First-principles data

According to DFT-r2SCAN, vacancy-mediated migration of Ge in titanium disilicide (TiSi2) [Cmcm] (replacing silicon, paired with a silicon vacancy, with a < c < b) has a net atomic charge of Ge from Bader analysis, lowest-energy state of -0.98 e, a magnetic moment of the germanium atom in the minimum-energy configuration of 0 Bohr magnetons, a ground-state relaxation volume of -1.2 Å³, a minimum Ge-Si distance in the ground state of 2.39 Å and a minimum Ge-Ti distance in the ground state of 2.57 Å.

According to DFT-r2SCAN, Ge on Zr's site next to Hf on Zr's site in monoclinic ZrO2 [P21/c] (charge 0, atom: Ge with 6 O at 1.86 to 2.19 Å, part of the defect) has a net Bader charge on Ge in the ground state of 2.47 e.

According to DFT-r2SCAN, a Co-on-Ge substitution (Co_Ge) in rutile germania [P4_2/mnm] (charge -1, atom: Ge with 6 O at 1.85 to 1.92 Å, 2.8 Å from the defect) has a net Bader charge on Ge in the ground state of 2.58 e and a Δq_Bader(Ge) relative to the pristine bulk of 0.00 e.